{"formula": "5-layer stack of WS2 in AbA CaC BcB CbC BaB stacking", "case": "stacking sequence read from the bottom up, capital letters denote anions", "xc": "rev-vdW-DF2", "remark": "not checked against measurements", "van der Waals gap between the facing atomic planes of layers 1 and 2 from the bottom [Å]": 3.051, "van der Waals gap between the facing atomic planes of layers 2 and 3 from the bottom [Å]": 3.050, "van der Waals gap between the facing atomic planes of layers 3 and 4 from the bottom [Å]": 3.056, "van der Waals gap between the facing atomic planes of layers 4 and 5 from the bottom [Å]": 3.051}
{"formula": "a 4-layer stack of MoSe2 in AbA CaC AbA BcB stacking", "case": "sites lettered from the bottom, anions in capitals", "xc": "optB86b-vdW", "remark": "not checked against measurements", "van der Waals gap between the facing atomic planes of layers 1 and 2 from the bottom [Å]": 3.169, "van der Waals gap between the facing atomic planes of layers 2 and 3 from the bottom [Å]": 3.169, "van der Waals gap between the facing atomic planes of layers 3 and 4 from the bottom [Å]": 3.167}